Compound, System, Method, Remark, Result
rutile GeO2 (P42/mnm) with Ti on 2.08% of the Ge sites (7.5×10²⁰ cm⁻³), "periodic array of neutral dopants, at the undoped r2SCAN lattice, no spin-orbit coupling", LAK on r2SCAN geometries, not checked against measurements, "conduction band velocity normalized to the undoped band's at the level one electron per dopant would reach (corrected for the dopant array's band folding) 0.99; spectral weight of the unfolded conduction band at the level corresponding to one electron per dopant 97 %; site-projected CB weight on Ti (at the filling level for 1 electron/dopant) 0.4 %; contribution of the replaced host atom to the conduction band before doping, at the Fermi level for one electron per dopant 1.2 %"
InAs (F-43m) with Ga on 3.12% of the In sites (5.6×10²⁰ cm⁻³), "periodic array of neutral dopants, at the undoped r2SCAN+rVV10 lattice, no spin-orbit coupling", HSE06 on r2SCAN geometries, not checked against measurements, "conduction band velocity normalized to the undoped band's at the level one electron per dopant would reach (corrected for the dopant array's band folding) 1; spectral weight of the unfolded conduction band at the level corresponding to one electron per dopant 98 %; site-projected CB weight on Ga (at the filling level for 1 electron/dopant) 2.1 %; contribution of the replaced host atom to the conduction band before doping, at the Fermi level for one electron per dopant 1.9 %"
"wurtzite CdS (P6₃mc) with an I-for-S substitution of 6.25%, 1.2×10²¹ per cm³", "periodic impurity array (q = 0), undoped r2SCAN+rVV10 latt. params., w/o SOC", DFT (r2SCAN), not checked against measurements, "doped-to-undoped band velocity ratio at the Fermi surface, corrected for supercell band folding 0.98; band-unfolding weight on the Fermi surface 89 %; contribution of iodine orbitals to the band on the Fermi surface (FS) 1.8 %; wavefunction weight of the undoped band on the replaced atom at kF 3.4 %"
GaN (P63mc) at a doping level of 1.2×10²¹ cm⁻³ (2.78% substitution of N by As), "periodic dopants in charge state q = 0, undoped lattice parameters from r2SCAN, w/o SOC", DFT (r2SCAN), not checked against measurements, "conduction band velocity normalized to the undoped band's at the level one electron per dopant would reach (corrected for the dopant array's band folding) 0.99; spectral weight of the unfolded conduction band at the level corresponding to one electron per dopant 94 %; site-projected CB weight on As (at the filling level for 1 electron/dopant) 0.8 %; contribution of the replaced host atom to the conduction band before doping, at the Fermi level for one electron per dopant 1.8 %"
"Zn2SnO4 (P4122), with 25% of Sn replaced by Ta (3.1 × 10^21 cm^-3)", "periodic dopants in charge state q = 0, undoped lattice parameters from r2SCAN, w/o SOC", HSE06 on r2SCAN geometries, "not checked against measurements; the mass is rough, as the band is strongly mixed", "doped-to-undoped band velocity ratio at the Fermi surface, corrected for supercell band folding 0.85"
AlP (F-43m) with Be replacing 3.12% of the Al atoms (7.6×10²⁰ cm⁻³), "periodic dopants in charge state q = 0, undoped lattice parameters from r2SCAN, w/o SOC", LAK on r2SCAN geometries, not checked against measurements, "doped-to-undoped band velocity ratio at the Fermi surface, corrected for supercell band folding 0.99; band-unfolding weight on the Fermi surface 95 %; contribution of beryllium orbitals to the band on the Fermi surface (FS) 1.4 %; wavefunction weight of the undoped band on the replaced atom at kF 0.5 %"
GaAs (F-43m) with Y replacing 3.12% of the Ga atoms (6.9×10²⁰ cm⁻³), "periodic dopants in charge state q = 0, undoped lattice parameters from r2SCAN, w/o SOC", LAK on r2SCAN geometries, not checked against measurements, "conduction band velocity normalized to the undoped band's at the level one electron per dopant would reach (corrected for the dopant array's band folding) 0.95; spectral weight of the unfolded conduction band at the level corresponding to one electron per dopant 89 %; site-projected CB weight on Y (at the filling level for 1 electron/dopant) 2.0 %; contribution of the replaced host atom to the conduction band before doping, at the Fermi level for one electron per dopant 1.9 %"
ZnTe (F-43m) with Al replacing 3.12% of the Zn atoms (5.6×10²⁰ cm⁻³), "periodic impurity array (q = 0), undoped r2SCAN+rVV10 latt. params., w/o SOC", HSE06 on r2SCAN geometries, not checked against measurements, "doped-to-undoped band velocity ratio at the Fermi surface, corrected for supercell band folding 0.99; band-unfolding weight on the Fermi surface 96 %; contribution of aluminum orbitals to the band on the Fermi surface (FS) 9.8 %; wavefunction weight of the undoped band on the replaced atom at kF 1.7 %"